| Compound | Space group | System | Theory | Remark | Surface energy [J/m2] |
|---|---|---|---|---|---|
| Ti4MnRh3 (110) | P4/mmm, tetragonal | t_film = 8.4 Å | r²SCAN | - | 2.21 |
| Hf2ZnC (10-10) | P63/mmc, hexagonal | t_film = 11.2 Å | GGA-PBEsol | - | 2.24 |
| InGa3AlP5 (010) | Cm, monoclinic | t_film = 3.9 Å | HSE12 | doubtful: it includes the strain energy of another functional's geometry | 0.66 |
| BaCuAs | I41md | (100) surface, 8.8 Å film | r²SCAN | - | 0.86 |
| SrSnS2 (100) | P21/m, monoclinic | t_film = 4.2 Å | r²SCAN+D3(BJ)-ATM | - | 0.54 |
| TaW3Mo8 (001) | Immm, orthorhombic | t_film = 4.7 Å | PET-MAD-S 1.6 (machine-learned potential) | - | 3.71 |
| Ga5PSb4 (100) | Imm2, orthorhombic | t_film = 8.5 Å | HSE | - | 0.52 |
| Co2Ni3 (10-11) | R-3m, rhombohedral | t_film = 8.4 Å | GGA-PBEsol | - | 2.85 |